First-principles data

MFM capacitor at V = 0 (film: Pca21 Hf₀.₅Zr₀.₅O₂ (001), both electrodes: TiB₂ (0001) with Ti termination), 8 cation planes thick, ordered alloy, AlB2-type TiB2 strained to fit the film, abrupt single-domain model, polarization counted from cubic fluorite, polarized from bottom to top, with one O moved from the film's outermost layer into the electrode at the bottom interface, one per 79 Å², neutral cell, planes counted from the interface that the polarization points away from by r²SCAN+rVV10 (remark: not checked against measurements) -> defect-induced band shift relative to the Fermi level in cation plane 1 0.11 eV, defect-induced band shift relative to the Fermi level in cation plane 2 0.03 eV, defect-induced band shift relative to the Fermi level in cation plane 3 0.03 eV, defect-induced band shift relative to the Fermi level in cation plane 4 0.02 eV, defect-induced band shift relative to the Fermi level in cation plane 5 0.01 eV, defect-induced band shift relative to the Fermi level in cation plane 6 0.00 eV